{"formula": "O12 Sn3 Sr4 V1", "sg": "P21/m", "xc": "r²SCAN+U", "mass density [g/cm^3]": 6.16}
{"formula": "Na6 S7 Sn2", "sg": "C2/c", "xc": "r2SCAN meta-GGA", "mass density [g/cm^3]": 2.69, "decomposition energy (negative if stable) [meV per atom]": 17, "cohesive energy Ec [eV per atom]": 3.33}